Crystal; Case; Functional; Remark; Isotropic hf interaction constant a of ⁶⁹Ga [MHz]; ⁶⁹Ga anisotropic hyperfine parameter b (A∥ = a + 2b) [MHz]
wurtzite gallium nitride; P–As defect pair (P_N–As_N), charge +1, spin 1/2, about C1 symmetry, nucleus: Ga with 3 N at 1.92 to 1.93 Å and 1 P at 2.28 Å, 5.04 Å from the atom with the most spin; PBEsol on HSE06 geometries; the isotropic part lacks core polarization; 90.0; 20.6